First-principles data

- CoRh2V3 (Cmmm): DFT-r2SCAN (remark: metallic, and in good metals electrons carry most of the heat) B/G ratio 2.44, compressional wave velocity 6.06 km s⁻¹, S-wave velocity VS 3.12 km s⁻¹, average sound speed v_avg 3.49 km s⁻¹, characteristic Debye temperature Θ 443 K, minimum lattice thermal conductivity 1.2 W/(m K)
- C13H13O5PW (P-1): r²SCAN+rVV10 H–C nearest-neighbor distance 1.08 angstrom, C–O nearest-neighbor distance 1.15 angstrom, C–P nearest-neighbor distance 1.82 angstrom, W–C nearest-neighbor distance 1.98 angstrom
- BiPd3 (Pmmn): DFT-r2SCAN Bi-site Vzz -2.99 ×10²¹ V/m², EFG asymmetry parameter η at the Bi site 0.90, unsigned quadrupole coupling constant (QCC) of Bi 30.6 MHz, position of the highest-frequency peak in the bismuth NQR spectrum 4.74 MHz
- Sr3In2Ge4 (C2/m): DFT-r2SCAN stiffness coefficient c46 2.6 GPa
- Nb2Ni2Pt (P4/mbm): DFT-r2SCAN unscreened intraband plasma energy 3.82 eV, smallest eigenvalue of the unscreened plasma frequency tensor 3.01 eV, first (lowest) plasmon energy 9.76 eV, absorptance averaged over the solar spectrum in the opaque limit 43 %, VLT (10 nm film) 15 %, hyperbolic window width 0.00 eV
- MgZnAl (P-62m): DFT-r2SCAN unscreened intraband plasma energy 6.84 eV, smallest eigenvalue of the unscreened plasma frequency tensor 6.63 eV, first (lowest) plasmon energy 13.14 eV, plasmonic quality factor −ε1/ε2 at 633 nm 0.88, absorptance averaged over the solar spectrum in the opaque limit 22 %, VLT (10 nm film) 14 %
- Gd3NSe3 (Pnma): DFT-r2SCAN average electron effective mass 0.61 m_0
- HfIn2Mg (P4/mmm): DFT-r2SCAN N_5d(EF) of Hf in states/(eV·Hf atom) 0.81, N_5s(EF) of In in states/(eV·In atom) 0.066, N_5p(EF) of In in states/(eV·In atom) 0.32
- C8H12Cl6N4O2Re (P2_1/c): r²SCAN+rVV10 avg. Bader vol. (Re) 13.3 Å^3, avg. Bader vol. (C) 9.1 Å^3, avg. Bader vol. (O) 18.4 Å^3, avg. Bader vol. (N) 14.1 Å^3, avg. Bader vol. (H) 3.9 Å^3, avg. Bader vol. (Cl) 29.6 Å^3
- RbCu2I2Br (P21/m): r²SCAN+rVV10 unsigned quadrupole coupling constant (QCC) of Cu 8.76 MHz, position of the highest-frequency peak in the copper NQR spectrum 4.46 MHz, Br-site Vzz -15.3 ×10²¹ V/m², EFG asymmetry parameter η at the Br site 0.75, unsigned quadrupole coupling constant (QCC) of Br 114 MHz, position of the highest-frequency peak in the bromine NQR spectrum 62.2 MHz
- CoO2 (cobalt(IV) oxide) (C2/m): r²SCAN+U heat of formation -0.9 eV per atom
- InSrY (I4/mmm): DFT-r2SCAN avg. Bader vol. (Sr) 25.6 Å^3, avg. Bader vol. (Y) 25.7 Å^3, avg. Bader vol. (In) 56.2 Å^3
- CrCs2Cu2Te4 (C2/m): r²SCAN+rVV10 Cr spin moment magnitude (with SOC) 3.20 Bohr magnetons, net μ_spin (SOC) 2.92 μB per formula unit
- CCoHfRu2 (P4/mmm): DFT-r2SCAN Co spin moment magnitude (with SOC) 1.08 Bohr magnetons, Ru spin moment magnitude (with SOC) 0.15 Bohr magnetons, net μ_spin (SOC) 1.19 μB per formula unit
- CrN4Na2V (I-4): DFT-r2SCAN spontaneous magnetization 0.11 T, spin polarisation at the Fermi level 100 %
- Fe3CrV2(PO4)6 (P1): r²SCAN+U Cr-site Vzz 0.88 ×10²¹ V/m², EFG asymmetry parameter η at the Cr site 0.85, unsigned quadrupole coupling constant (QCC) of Cr 3.18 MHz, position of the highest-frequency peak in the chromium NQR spectrum 1.77 MHz